| compound | symmetry | case | theory | remark | surface energy [J/m2] |
|---|---|---|---|---|---|
| Ca7 F48 Li1 Mg16 | P1 | (110)-oriented surface | r2SCAN | may be polar | 0.57 |
| Ca1 O3 Os1 | Pnma | (110)-oriented surface | r2SCAN | - | 1.35 |
| GdCu2O4 | C2/c | (21-1) surface | r2SCAN | - | 1.23 |
| Bi7 Gd1 Ge7 Mn1 Te20 | Cm | (010)-oriented surface | r2SCAN+rVV10 | - | 0.50 |
| Mn2AlO6 | P42/mnm | (110) surface | r2SCAN | - | 0.86 |
| Ag1 Sb2 Se6 | P-31m | (11-22)-oriented surface | r2SCAN+rVV10 | - | 0.34 |
| As4 Ge3 Nb6 Ni16 | R-3m | (10-14)-oriented surface, NSP calculation | r2SCAN | - | 1.85 |
| Ga1 O6 Y3 | Cmc21 | (221)-oriented surface | r2SCAN | may be polar | 1.26 |
| K1 Mo1 O7 Re1 | Cmc21 | (010)-oriented surface | r2SCAN+U+rVV10 | - | 0.27 |
| Cu2AlO4 | Fd-3m | (100) surface | r2SCAN | - | 0.80 |
| As8 Gd1 In23 Se24 | Cm | (010)-oriented surface | r2SCAN+rVV10 | - | 0.53 |
| FeCu2Al7 | P4/mnc | (110) surface, no spin | r2SCAN | - | 1.46 |
| tetragonal MoB | - | (110)-oriented surface | r2SCAN | - | 2.80 |
| Ga2 Mg1 P4 Si1 | Pmn21 | (010)-oriented surface | r2SCAN | - | 0.76 |
| Cs6 I4 Pd1 | R-3c | (13-41)-oriented surface | r2SCAN+rVV10 | perhaps lowered by a distortion | 0.21 |
| Sc2Fe3Co | R-3m | (02-21) surface | r2SCAN | - | 2.16 |